Computed values

ordered GaAs₀.₅Sb₀.₅ [Amm2] by r2SCAN meta-GGA -> atomic volume 25.8 Å³/atom
CaBi4O6Br2 [I4/mmm] by rVV10 (remark: without LO-TO splitting) -> maximum zone-center phonon frequency (no LO-TO splitting) 456 cm⁻¹
C₅H₅ClISb [P2₁/m] by DFT-LDA (remark: doubtful: it includes the strain energy of another functional's geometry) -> ΔE_f 0.11 eV/atom
PdRb₂H₆ [Fm3̄m] by vdW-DF-C09 -> electron effective mass m* 0.86 m_e
Sn2ZrO4 [P42/mbc] by B3LYP -> softest optical mode frequency at q = 0 (negative if unstable) 57.81 cm⁻¹
VKCs₂Br₆ [Fm3̄m], lattice fixed to that of Cs₂KVCl₆ by r2SCAN meta-GGA (remark: doubtful: the average over energy may be far from the value at the Fermi level itself, and can even change the other way) -> N(E) within ~0.2 eV of E_F 0.720 states/eV per atom
LiMgAl4 [F-43m] by DFT (PBEsol) -> softest optical mode frequency at q = 0 (negative if unstable) 100.1 cm⁻¹
Au₃Cr [Pm3̄m], under biaxial strain of +2% in the (001) plane, other dimensions fixed by TM -> magnetic moment per atom 1.13 μB/atom